Computed values

Task: estimate the r²SCAN on r²SCAN+rVV10 geometries result for a C atom (bonded to 2 H and 2 C; C-C 1.51 to 1.52 Å) of intact adsorbed BuSH on Mo(110) surface with a 1/2 ML (2×1) oxygen overlayer in threefold sites (adsorbed at an areal density of 0.89/nm²) (remark: at best metastable, as a reacted form is lower).
Answer: ground-state Bader charge of C 0.02 e, Bader charge of C with the core hole (hole charge included) -1.08 e and change in adsorbate Bader electron population from the ground state to the core-hole state (overestimates electron transfer) 0.38

Task: estimate the r²SCAN on r²SCAN+rVV10 geometries result for a C atom (in C2H6N; bonded to 3 H and N; C-N 1.47 Å) of the adsorbed product of the step Ti(NMe2)4 → Ti(NMe2)3* + NMe2* on Ru(0001) with a quarter monolayer of atomic oxygen adsorbed at hcp hollows in a (2×2) arrangement (adsorbed at an areal density of 0.99/nm²) (remark: the product may have lower forms).
Answer: ground-state Bader charge of C 0.38 e, Bader charge of C with the core hole (hole charge included) -0.77 e and change in adsorbate Bader electron population from the ground state to the core-hole state (overestimates electron transfer) 0.60

Q: What does r²SCAN on r²SCAN+rVV10 geometries give for a C atom (bonded to 3 H and Si; one of 3 alike) of intact adsorbed SiMe3(OMe) on clean W(110) (adsorbed at an areal density of 0.88/nm²)?
A: The ground-state Bader charge of C is -0.72 e and the range of initial-state C 1s core-level shifts among like atoms (max − min) is 0.21 eV.

Task: estimate the r²SCAN on r²SCAN+rVV10 geometries result for a C atom (in C9H24HfN3; bonded to 2 H, N and C; one of 3 alike) of the adsorbed product of the step O-H* + Hf(NEtMe)4 → O-Hf(NEtMe)3* + HNEtMe on surface-hydroxylated m-ZrO2(-111) (4.5 OH_br/nm²) (adsorbed at an areal density of 0.75/nm²) (remark: the product may have lower forms).
Answer: ground-state Bader charge of C 0.40 e, Bader charge of C with the core hole (hole charge included) -0.74 e, change in adsorbate Bader electron population from the ground state to the core-hole state (overestimates electron transfer) 0.16 and range of initial-state C 1s core-level shifts among like atoms (max − min) 0.48 eV

Q: What does r²SCAN on r²SCAN+rVV10 geometries give for a C atom (in C2H4O2; bonded to 2 O and C, and to Si of the surface) of reacted acetic acid (inserted into a surface Si-Si bond) on Si(100)-(2×1), with one F on each dimer atom (coverage 0.85 per nm²) (remark: other products may be lower)?
A: The ground-state Bader charge of C is 0.41 e, the Bader charge of C with the core hole (hole charge included) is -0.28 e and the change in adsorbate Bader electron population from the ground state to the core-hole state (overestimates electron transfer) is 0.36.

Task: estimate the r²SCAN on r²SCAN+rVV10 geometries result for a C atom (bonded to H and 2 C; one of 5 alike) of intact adsorbed MgCp2 on hydroxylated α-Al2O3(0001) termination with 15.3 μ-OH/nm² (adsorbed at an areal density of 0.73/nm²) (remark: partly dissociated, with a bond stretched by over 18%).
Answer: ground-state Bader charge of C -0.09 e, Bader charge of C with the core hole (hole charge included) -1.24 e, change in adsorbate Bader electron population from the ground state to the core-hole state (overestimates electron transfer) 0.12 and range of initial-state C 1s core-level shifts among like atoms (max − min) 0.54 eV

Task: estimate the r²SCAN on r²SCAN+rVV10 geometries result for a C atom (in C3H7Cl2Si; bonded to 2 H and 2 C) of reacted Si(nPr)Cl3 (split into C3H7Cl2Si (on O) and Cl (on Hf)) on amorphous HfO2 with 6.7 OH per nm² (coverage 0.84 per nm²) (remark: one small patch, and a learned potential made the glass; other products may be lower).
Answer: ground-state Bader charge of C 0.05 e, Bader charge of C with the core hole (hole charge included) -1.06 e and change in adsorbate Bader electron population from the ground state to the core-hole state (overestimates electron transfer) 0.11

Q: What does r²SCAN on r²SCAN+rVV10 geometries give for a C atom (bonded to O and N) of gaseous isocyanic acid (HNCO) (isolated, in vacuum)?
A: The ground-state Bader charge of C is 1.97 e and the Bader charge of C with the core hole (hole charge included) is 0.58 e.

Task: estimate the r²SCAN on r²SCAN+rVV10 geometries result for a C atom (bonded to H, N and C) of intact adsorbed pyrrole on dehydrated amorphous SiO2 surface exposing strained silicon atoms and bearing 1.4 free OH groups per square nanometer (adsorbed at an areal density of 0.69/nm²) (remark: one small patch, and a learned potential made the glass; the surface is metastable, as it has a lower form; less sure, as electrons probably drifted into a level that the hole pulls down).
Answer: Bader charge of C with the core hole (hole charge included) -0.61 e and change in adsorbate Bader electron population from the ground state to the core-hole state (overestimates electron transfer) 0.18

Q: What does r²SCAN on r²SCAN+rVV10 geometries give for a C atom (bonded to 3 H and C) of intact adsorbed EtSH on pristine NiSi(010) in the Pnma setting with b as the smallest lattice parameter (adsorbed at an areal density of 0.89/nm²) (remark: the thin slab distorts; the surface is metastable, as it has a lower form; at best metastable, as a reacted form is lower; the hole is probably overscreened in this small cell)?
A: The Bader charge of C with the core hole (hole charge included) is -1.11 e and the change in adsorbate Bader electron population from the ground state to the core-hole state (overestimates electron transfer) is 0.35.

Task: estimate the r²SCAN on r²SCAN+rVV10 geometries result for a C atom (bonded to 2 H, C and Al, and to Zn of the surface) of intact adsorbed AlEt3 on bare amorphous InGaZnO4 (coverage 0.86 per nm²) (remark: one small patch, and a learned potential made the glass; at best metastable, as a reacted form is lower).
Answer: ground-state Bader charge of C -0.50 e, Bader charge of C with the core hole (hole charge included) -1.24 e and change in adsorbate Bader electron population from the ground state to the core-hole state (overestimates electron transfer) 0.29

Task: estimate the r²SCAN on r²SCAN+rVV10 geometries result for a C atom (bonded to H and 2 C; one of 2 alike) of intact adsorbed Pt(MeCp)Me3 on bare RuAl (110) substrate (adsorbed at an areal density of 1.00/nm²) (remark: partly dissociated, with a bond stretched by over 18%; at best metastable, as a reacted form is lower).
Answer: ground-state Bader charge of C -0.06 e, Bader charge of C with the core hole (hole charge included) -1.25 e, change in adsorbate Bader electron population from the ground state to the core-hole state (overestimates electron transfer) 0.78 and range of initial-state C 1s core-level shifts among like atoms (max − min) 0.13 eV

Q: What does r²SCAN on r²SCAN+rVV10 geometries give for a C atom (bonded to 4 H) of gaseous methane (CH4) (isolated, in vacuum)?
A: The ground-state Bader charge of C is -0.06 e and the Bader charge of C with the core hole (hole charge included) is -1.16 e.

Task: estimate the r²SCAN on r²SCAN+rVV10 geometries result for a C atom (in C6H5CoO; bonded to H, 2 C and Co; one of 5 alike) of reacted CoCp(CO)2 (split into C6H5CoO (on Ir) and CO (on Ir)) on Ir(111) slab with a p(2×2) array of O adatoms in threefold fcc positions (¼ monolayer) (adsorbed at an areal density of 0.98/nm²) (remark: other products may be lower).
Answer: ground-state Bader charge of C -0.11 e, Bader charge of C with the core hole (hole charge included) -1.24 e, change in adsorbate Bader electron population from the ground state to the core-hole state (overestimates electron transfer) 0.85 and range of initial-state C 1s core-level shifts among like atoms (max − min) 0.14 eV

Q: What does r²SCAN on r²SCAN+rVV10 geometries give for a C atom (bonded to O and Ru, and to Ti of the surface; one of 2 alike) of intact adsorbed tricarbonyl(2,3-dimethylbutadiene)ruthenium on bare TiN (100) substrate (adsorbed at an areal density of 0.86/nm²)?
A: The ground-state Bader charge of C is 0.56 e, the Bader charge of C with the core hole (hole charge included) is -0.14 e and the change in adsorbate Bader electron population from the ground state to the core-hole state (overestimates electron transfer) is 1.02.

Task: estimate the r²SCAN on r²SCAN+rVV10 geometries result for a C atom (in C12H27HfO3; bonded to 3 H and C; one of 9 alike) of the adsorbed product of the step N-H* + Hf(OtBu)4 → N-Hf(OtBu)3* + tBuOH on β-Si3N4 (0001) facet functionalized with NH2 at 6.0/nm² and NH at 6.0/nm² (adsorbed at an areal density of 0.67/nm²) (remark: the product may have lower forms).
Answer: ground-state Bader charge of C 0.02 e, Bader charge of C with the core hole (hole charge included) -1.10 e, change in adsorbate Bader electron population from the ground state to the core-hole state (overestimates electron transfer) 0.08 and range of initial-state C 1s core-level shifts among like atoms (max − min) 0.24 eV